Simulation summary

LiAlS2 (R3m) by GGA-PBE -> crystallographic density Dx 2.021 g/cm3, mean nearest-neighbour distance 2.243 angstrom, lattice constant a 3.788 angstrom, unit-cell edge length c 19.45 angstrom, average nearest-neighbor distance at the 4-coordinate Al site 2.331 angstrom
BaO9Sr2Zr3 (No. 65) by GGA-PBE -> crystallographic density Dx 5.485 g/cm3, mean nearest-neighbour distance 2.256 angstrom, lattice constant a 5.932 angstrom, cell parameter along the b axis 17.78 angstrom, unit-cell edge length c 4.192 angstrom, average nearest-neighbor distance at the 6-coordinate Zr site 2.096 angstrom
L12 AuCu3 by GGA-PBEsol -> crystallographic density Dx 12.57 g/cm3, mean nearest-neighbour distance 2.626 angstrom, lattice constant a 3.714 angstrom, average nearest-neighbor distance at the 12-coordinate Cu site 2.626 angstrom; vs experimental value: a = 3.75 Å (L1_2)
cobalt disilicide (No. 123) by GGA-PBEsol -> crystallographic density Dx 5.174 g/cm3, mean nearest-neighbour distance 2.335 angstrom, lattice constant a 2.696 angstrom, unit-cell edge length c 5.084 angstrom, average nearest-neighbor distance at the 8-coordinate Co site 2.352 angstrom; vs experimental value: CoSi2 (CaF2 type, Fm-3m): density 4.92 g/cm³